Calculated properties

Hg2PBr [R3m], (11-20) surface, 6.5 Å film
functional: LDA
electron affinity: 3.91 eV

BiSbTe3 [R3m], sheet, 2 layers
functional: r2SCAN+rVV10
remark: doubtful
ionization energy: 4.86 eV

CHfNZr [R3m], Pb substituting for Hf, 1 in 7
functional: vdW-DF-cx
density of states within about 0.4 eV of the Fermi level: 0.246 states/eV per atom

CGe2Sn3 [P3m1], (11-20) surface, 4.1 Å film
functional: LDA
electron affinity: 4.48 eV

S3SeW2 [Cm], ultrathin sheet, 3 layers
functional: r²SCAN
remark: doubtful
ionization energy: 4.63 eV

CoAg [P-6m2], (11-20) surface, 8.0 Å film
functional: PBEsol
density of states within about 0.2 eV of the Fermi level: 1.063 states/eV per atom
spin polarisation near the Fermi level: -66.98 %
largest spin moment on one atom: 1.776 μB

AlN3Sc2 [P2_1/m], neutral O interstitial, 24-atom cell
functional: r²SCAN
computed widest gap near the Fermi level: 0.886 eV
computed gap between filled and empty levels: 0.886 eV

NiIr3Ge2Si2 [Fmm2]
functional: RPBE
computed band gap: 0.00 eV

HfTiN2 [P-3m1], (10-10) surface, 10.5 Å film
functional: PBEsol
mean distance to the nearest neighbour: 2.131 Å
distance between the film's outermost nuclei: 9.135 Å
shortest distance between two atoms: 2.052 Å

AuTl2 [I4/mcm]
functional: PBEsol
density of states within about 0.4 eV of the Fermi level: 0.441 states/eV per atom

CGeSi4 [P3m1], As substituting for Ge, 1 in 4
functional: PBEsol
density of states within about 0.4 eV of the Fermi level: 0.171 states/eV per atom

AuNiSn2 [P-3m1]
functional: PET-OMat-S (machine-learned potential)
energy of formation: -0.23 eV/atom

3R graphite (carbon), ultrathin sheet, 2 layers
functional: LDA
cleavage energy: 0.16 J/m2

hcp silver [P6_3/mmc]
functional: r²SCAN
density of states within about 0.2 eV of the Fermi level: 0.268 states/eV per atom
mean Fermi velocity: 14.26 10⁵ m/s

Ge2NiRu [P2_1], (001) surface, 4.7 Å film
functional: revPBE
work function: 4.38 eV

Al2GaIn2P5 [Cm]
functional: r²SCAN
lattice constant a: 6.904 Å
lattice constant b: 3.986 Å
lattice constant c: 16.47 Å

Bi2GeTe4 [R-3m], ultrathin sheet, 2 layers
functional: LDA
computed band gap: 0.60 eV
experiment: bulk Bi2GeTe4 (trigonal, R-3m): band gap = 0.19 eV

TaS2, neutral S vacancy in a sheet, 36-atom cell, Ta-rich
functional: rev-vdW-DF2
remark: doubtful: it includes the strain energy of another functional's geometry
defect formation energy: 0.69 eV

eta-AuSn4 [Ccce], (001) surface, 13.1 Å film
functional: PBEsol
density of states within about 0.2 eV of the Fermi level: 0.466 states/eV per atom

As3Ga4Sb [Pmm2]
functional: PET-MAD-S 1.6 (machine-learned potential)
energy of formation: -0.38 eV/atom

B2 MgSc [Pm-3m], Pb substituting for Mg, 1 in 16
functional: PBEsol
substitution energy: -1.26 eV

IrLi [P-6m2], (11-20) surface, 4.0 Å film
functional: SevenNet-l3i5 (machine-learned potential)
surface energy: 2.18 J/m2

In2PAs, (11-20) film, about 10 Å thick ({110} on the underlying cubic axes)
functional: r2SCAN+D3(BJ)
density of states within about 0.2 eV of the Fermi level: 0.500 states/eV per atom

TiSn2S3Se3 [R3], sheet, 3 layers
functional: r2SCAN+D3(BJ)
mean distance to the nearest neighbour: 2.527 Å
height between the outermost atoms: 15.05 Å
mean spacing of the layers: 6.048 Å